Calculated properties

Compound & Space group & System & Method & Remark & Result \\
\hline
ordered MgS$_{0.8}$Te$_{0.2}$ & R3m & - & DFT-PBEsol & doubtful & static dielectric constant 7.3 \\
AuPbCl$_{3}$ & Pm & - & DFT-r2SCAN & - & mean distance from the Au site to its 5 nearest neighbours 3.114 Å \\
Pb$_{2}$MgI$_{6}$ & P$\bar{3}$1m & - & r2SCAN+D3(BJ) & - & hole mass (harmonic mean over directions) 0.646 m_e \\
NaN$_{3}$ & P4/mmm & - & SevenNet-l3i5+D3(BJ) (machine-learned potential) & - & volume 13.4 Å³/atom \\
ordered In$_{0.25}$Al$_{0.75}$Sb & Pmm2 & -1.6% uniaxial deformation along [100] & DFT-PBEsol & doubtful & mean electronic relative permittivity 12.97; long-wavelength refractive index (mean over directions) 3.602 \\
InGa$_{3}$Al$_{2}$P$_{6}$ & Cm & - & PET-OMAD-S (machine-learned potential) & - & bulk modulus 77 GPa \\
Li$_{2}$ScO$_{6}$Cl & R$\bar{3}$ & - & DFT-HSE06 & - & density 3.525 g/cm³; mean distance to the nearest neighbour 1.760 Å; lattice constant a 5.015 Å; lattice constant c 12.35 Å; mean distance from the Li site to its 3 nearest neighbours 2.004 Å \\
Fr$_{2}$Tl$_{2}$I$_{3}$Br & Pm & +2% uniaxial deformation along [001] & DFT-r2SCAN & - & volume 50.4 Å³/atom \\
BaAu2As2 & P21/m & - & DFT-PBEsol & - & elastic Debye temperature 203.2 K \\
Ti3Au & P4/mmm & - & DFT-HSE06 & - & lowest optical phonon at the zone centre (negative if imaginary) 103.6 cm⁻¹ \\
ZrTiSe$_{3}$Te & P3m1 & - & DFT-r2SCAN & doubtful: it includes the strain energy of another functional's geometry & formation energy -1.32 eV/atom \\
LaNiBi$_{2}$ & P4/nmm & - & MS2 & - & density of states within about 0.2 eV of the Fermi level 0.653 states/eV per atom \\